Computed values

H-decorated O vacancy near the interface of amorphous HfO2 on amorphous Al2O3, distance from interface 1 into the amorphous Al2O3: 1.9 Å by HISS (remark: one site in one model; not checked against measurements) => H binding energy at fixed charge state q = +1 (free-atom reference, positive = bound) 3.99 eV, binding energy with respect to atomic H (positive = exothermic binding) at EF = EC of amorphous HfO2 1.77 eV
clean anatase-TiO2(101), reaction SiH2Cl2 → SiH2Cl* + Cl* (dissociative adsorption), 1.16 nm² surface cell by transition-state theory on RPBE//r2SCAN+rVV10 (remark: r2SCAN+rVV10 missed its lab check on barriers; other bonds change too) => common logarithm of the reaction rate in s⁻¹ per open site under 1 Torr of reactant gas at 200 °C -5.2, common logarithm of the reaction rate in s⁻¹ per open site under 1 Torr of reactant gas at 300 °C -4.0, common logarithm of the reaction rate in s⁻¹ per open site under 1 Torr of reactant gas at 400 °C -3.2
TiSi2 (Cmcm), Pd migration by the vacancy mechanism, on Si's site, paired with a vacancy of Si, axes a < c < b by r2SCAN meta-GGA => QTAIM charge of Pd in the ground-state configuration -0.91 e, m_Pd, lowest-energy state 0 Bohr magnetons, ground-state relaxation volume -0.8 Å³, shortest Pd–Si interatomic distance in the most stable configuration 2.47 Å, shortest Pd–Ti interatomic distance in the most stable configuration 2.72 Å
the intermediate in the aqueous cleavage of the Si-O bond of Si(CH3)(OH)2-OSiH3 (a cluster model of a low-k organosilicate) by acetic acid, 3 further explicit waters, etchant at 1 mol/L, associative path; at this point: adduct by ωB97M-V/SMD//B3LYP-D4 => Wiberg bond index of the Si–O bond to the leaving group 0.35, IAO net charge q(Si) of the central atom 1.78 e, IAO atomic charge on the departing O atom -0.85 e
protonolysis reaction Co(CH2CHCH2)(CO)3 + HN(CH3)2 → Co(N(CH3)2)(CO)3 + CH3CHCH2 in the gas phase by PBE0-D3(BJ)//ωB97X-D3(BJ) (remark: the same calculation in ωB97M-V missed its lab check on transition metals' reaction enthalpies; a ground state's spin is unsure) => enthalpy of reaction at 298 K 55.4 kJ/mol
In_6 cluster on β-Si3N4(10-10) with 4.5 NH2 and 4.5 NH groups per nm², lowest total energy among the structures sampled, no cluster-surface reaction by rev-vdW-DF2 (remark: the same calculation in r2SCAN+rVV10 missed its lab check) => energy per atom to break the cluster up completely into isolated adatoms on the surface 0.95 eV, single-atom removal energy, referenced to an isolated adatom on the surface 1.51 eV, binding energy per atom relative to free atoms (positive = bound) 1.73 eV, splitting energy into 4-atom + 2-atom adsorbed clusters 1.52 eV, splitting energy into 3-atom + 3-atom adsorbed clusters 1.94 eV
SiC (F-43m), Si-site P in the core of the 90° Si-core Shockley partial, Burgers vector 1/6⟨112⟩, line along ⟨110⟩, glide plane (111), core structure: glide set, with the double-period reconstruction, one defect per 12.3 Å of line by dielectric-dependent r2SCAN hybrid on r2SCAN geometries (remark: the same calculation in r2SCAN missed its lab check in Si) => dislocation binding energy of the defect with charge +1, positive if attractive 0.73 eV
HfZrO4 (Pc), Ta on Hf's site next to interstitial O, polar orthorhombic phase, Hf and Zr in alternate (001) planes, charge -2, spin 1/2, about C1 symmetry, nucleus: O with 2 Zr at 2.07 to 2.17 Å, 1 Hf at 2.08 Å and 1 Ta at 2.65 Å, 2.65 Å from the atom with the most spin by HSE06 hybrid DFT => ¹⁷O hyperfine coupling (Axx + Ayy + Azz)/3 -3.98 MHz, anisotropic ¹⁷O hyperfine coupling constant b (A∥ = a + 2b) -0.50 MHz, oxygen-17 quadrupole coupling constant (QCC) -1.23 MHz, quadrupolar asymmetry parameter ηQ 0.54, integrated spin magnetization in the atom's Voronoi volume 0.008 electrons